* ZrIn2Al (I-4m2): AM05 density of electronic states g(E) within roughly 0.2 eV on either side of the Fermi level 0.359 states/eV per atom, mean Fermi velocity ⟨v_F⟩ 6.105 10⁵ m/s